Computed values

tetragonal barium peroxide (I4/mmm, #139), (110) surface plane, t_film = 10.7 Å
functional: HSE06@PBE
remark: doubtful: the cell, or its vacuum, may be too small for this result
CBM depth below vacuum: 0.7 eV

BiSbSe₃ (R3m, #160), ultrathin sheet, 1-layer
functional: r²SCAN+rVV10
remark: doubtful
CBM depth below vacuum: 4.9 eV

magnesium sulfide (MgS) (P6₃mc, #186), (101̄0) surface plane, t_film = 7.0 Å
functional: DFT (PBEsol)
CBM depth below vacuum: 3.9 eV

cubic K2PtBr6 (Fm-3m), (111) surface, 6.1 Å film
functional: DFT (PBE)
CBM depth below vacuum: 4.7 eV

zinc-blende GaBi (F-43m), (110) surface, 9.1 Å film
functional: PBE+D3(BJ)
CBM depth below vacuum: 4.0 eV

ordered Cd₀.₅Zn₀.₅F₂ (Cmmm, #65), (100) surface plane, t_film = 13.9 Å
functional: PBE0@PBE
CBM depth below vacuum: 5.0 eV

Bi₅SbTe₃Se₆, ultrathin sheet
functional: DFT-LDA
remark: doubtful
CBM depth below vacuum: 5.0 eV

ordered CdS₀.₄Se₀.₄Te₀.₂ (I4̄m2, #119), (100) surface plane, t_film = 6.5 Å
functional: DFT (PBEsol)
CBM depth below vacuum: 4.2 eV